DFT results

When Ti2ZrMoSe3S5 [No. 8] is calculated with HSE06, the average DOS within approximately ±0.4 eV of the Fermi level is 0.170 states/eV per atom, the spin polarization near EF is 78.52 % and the largest on-site spin moment is 1.522 μB.
When a neutral missing Ni atom (VNi) in TiPdNi4 [No. 216] (24-atom supercell, referenced to the pure elements) is calculated with PET-OMat-S (machine-learned potential), the formation energy E_f is 1.38 eV.
When a neutral missing Ta atom (VTa) in TaNi3 [No. 194] (24 atoms/cell) is calculated with r²SCAN, the average DOS within approximately ±0.4 eV of the Fermi level is 0.471 states/eV per atom.
When a 2D sheet of Sn2HfSiO6 [No. 146] (thickness 1 layer) is calculated with r²SCAN (remark: doubtful: it includes the strain energy of another functional's geometry), the formation energy is -2.51 eV per atom.
When substitutional Ga on the Al site (GaAl) (next to 1 Ag, 6 Al and 5 Cu) in Ag3Cu2Al5 [No. 8] (1 in every 15 substituted) is calculated with LDA (remark: doubtful: it includes the strain energy of another functional's geometry), the substitutional energy is 0.13 eV.
When Cr substituting for Ru in LaRuSbO6 [P312] (1 in 6) is calculated with HSE06, the substitutional energy is -2.86 eV.
We ran HSE06 on substitutional O on the C site (O(C)) in Ti2VCN2 [No. 107] (1 in every 5 substituted) and found that its average DOS within approximately ±0.4 eV of the Fermi level is 0.193 states/eV per atom, its spin polarization near EF is -23.17 %, its total spin moment ms of the cell is 8.465 μB and its largest on-site spin moment is 1.623 μB.
When a 2D sheet of Cu2VS4 [No. 111] (2-layer) is calculated with rVV10, the average DOS within approximately ±0.2 eV of the Fermi level is 0.846 states/eV per atom.
When BeZn3Te2S2 [No. 35] is calculated with LDA, the volume per atom is 21.1 A^3/atom.
When FePt2Ni [No. 123] is calculated with HSE06, the average DOS within approximately ±0.4 eV of the Fermi level is 0.315 states/eV per atom, the spin polarization near EF is -47.04 % and the largest on-site spin moment is 3.743 μB.
When Rb2MgCl2I2 [No. 139] is calculated with SevenNet-l3i5+D3(BJ) (machine-learned potential) (remark: without LO-TO splitting), the top zone-centre optical mode is 220 cm⁻¹.
We ran r²SCAN on Ni6AgBi [No. 123] and found that its mass density is 10.78 g/cm3, its mean nearest-neighbour (NN) spacing is 2.583 angstrom, its unit-cell edge length a is 5.245 angstrom, its unit-cell parameter c is 3.747 angstrom and its mean nearest-neighbour (NN) distance of nickel for a coordination number of 12 is 2.632 angstrom.
We ran r²SCAN on the (11-20) surface of VCoSi [P63mc] (5.8 Å film) and found that its work function φ is 4.88 eV.
We ran LDA on substitutional Cl on the S site (ClS) (site 2 of 4) in NbW3S4Te4 [No. 6] (1 in every 8 substituted) and found that its average DOS within approximately ±0.4 eV of the Fermi level is 0.338 states/eV per atom.
When a neutral missing Rb atom (VRb) in rubidium hydrosulfide [No. 160] (36-atom supercell, referenced to the pure elements) is calculated with GGA-PBEsol, the formation energy E_f is 3.57 eV.
We ran r²SCAN on the (001) surface of CuIrS2 [C2/m] (12.2 Å film) and found that its ionization potential is 5.09 eV.
We ran DD-r2SCANH on H6CdI2C2N2O2 [No. 2] and found that its calculated largest spacing between adjacent energy levels near the Fermi level is 5.330 eV and its calculated E_gap (HOMO-LUMO) is 5.330 eV.
When a neutral missing Ga atom (VGa) (site 1 of 4) in ordered Ga0.7Al0.3 [No. 2] (30 atoms/cell) is calculated with GGA-PBEsol, the average DOS within approximately ±0.4 eV of the Fermi level is 0.399 states/eV per atom.
We ran SevenNet-l3i5 (machine-learned potential) on a neutral missing Cu atom (VCu) in CuGeF6 [No. 2] (32-atom supercell, referenced to the pure elements) and found that its formation energy E_f is 4.64 eV.
When Pt3Ir2Co [No. 65] is calculated with LDA (remark: doubtful: it includes the strain energy of another functional's geometry), the formation energy is 0.10 eV per atom.
We ran SG4 on CaLaSe2 [No. 141] and found that its average DOS within approximately ±0.4 eV of the Fermi level is 0.399 states/eV per atom.
We ran GGA-PBEsol on substitutional Br on the O site (BrO) (next to 2 Sc and 1 Ta) in wolframite-type scandium tantalate (1 in every 16 substituted) and found that its total spin moment ms of the cell is 1 μB.
When substitutional Ga on the B site (GaB) in CaNi4B [No. 191] (1 in every 6 substituted) is calculated with MS-PBEl, the average DOS within approximately ±0.4 eV of the Fermi level is 0.877 states/eV per atom.
When neutral B in an interstitial position (B(i)) in Ta5NbC6 [No. 164] (48 atoms/cell) is calculated with HSE06, the average DOS within approximately ±0.4 eV of the Fermi level is 0.252 states/eV per atom.
When tribarium tungstate [No. 12] is calculated with GGA-PBEsol, the effective mass of electrons is 0.73 m0.
When the (11-20) surface of ScTaN2 [No. 194] (film thickness 7.6 Å) is calculated with r²SCAN, the work function φ is 3.56 eV.
We ran HSE06 on a neutral Sb-on-Te antisite defect (SbTe) (next to 3 Ge and 3 Sb) in InSbGeTe4 [No. 160] (28-atom supercell, referenced to the pure elements) (remark: doubtful: it includes the strain energy of another functional's geometry) and found that its formation energy E_f is 0.90 eV.
We ran PET-OMat-S (machine-learned potential) on ZrTa2SiC4 [P3m1] and found that its Voigt–Reuss–Hill shear modulus is 59.45 GPa, its Hill-averaged Young's modulus is 160.3 GPa, its C11 is 275.2 GPa, its C12 is 117.2 GPa, its C13 is 129.0 GPa and its C33 is 286.9 GPa.
When a neutral missing Ti atom (VTi) in Ti2MoRh9 [No. 123] (48 atoms/cell) is calculated with r²SCAN, the average DOS within approximately ±0.4 eV of the Fermi level is 0.781 states/eV per atom.
When In substituting for Tl in Cs2TlSb [P21/m] (25% In) is calculated with HSE06, the unit-cell edge length a is 7.878 angstrom, the b lattice parameter is 4.761 angstrom, the unit-cell parameter c is 11.31 angstrom, the mean distance between the dopant and its 2 nearest neighbours is 2.937 angstrom and the volume change per atom is -0.302 %.
We ran MACE-MPA-0 (machine-learned potential) on a neutral Sb-on-Cu antisite defect (SbCu) in AgCuSbS4 [No. 74] (28-atom supercell, referenced to the pure elements) (remark: doubtful) and found that its formation energy E_f is 0.09 eV.
When TiTaNb2C3 [R3m] is calculated with r2SCAN+SOC (remark: doubtful: it includes the strain energy of another functional's geometry), the formation energy is -0.75 eV per atom.